Computed values

Calculations on Mo2P3 [C2/m] with DFT (r2SCAN) yield a cell volume per atom of 15.5 Å3/atom. Calculations on LiGdOS [P4/nmm] with DFT (r2SCAN) yield a cell volume per atom of 16.0 Å3/atom. With DFT (r2SCAN), we obtain for CoRhIr2 [C2/m] a cell volume per atom of 13.4 Å3/atom. Calculations on RaAlSi5O2N7 [P1] with DFT (r2SCAN) yield a cell volume per atom of 12.3 Å3/atom. With DFT (r2SCAN), we obtain for Sc4CTe2Se [P2/m] a cell volume per atom of 20.7 Å3/atom. Calculations on Ag2Al [Pnma] with DFT (r2SCAN) yield a cell volume per atom of 16.4 Å3/atom. With r²SCAN+rVV10, we obtain for BaPbIn2Br6 [R3] a cell volume per atom of 34.9 Å3/atom. With r²SCAN+U, we obtain for Ba3Bi2MnO9 [P-3m1] a cell volume per atom of 14.8 Å3/atom. With r²SCAN+U+rVV10, we obtain for MnGa2I2Br6 [C2/m] a cell volume per atom of 33.6 Å3/atom. With DFT (r2SCAN), we obtain for FeIrAs6 [C2/m] a cell volume per atom of 18.6 Å3/atom. Calculations on Fe2HfAl [Fm-3m] with DFT (r2SCAN) yield a cell volume per atom of 14.4 Å3/atom. Calculations on La3Pd2CuIn3 [P-62m] with DFT (r2SCAN) yield a cell volume per atom of 23.9 Å3/atom.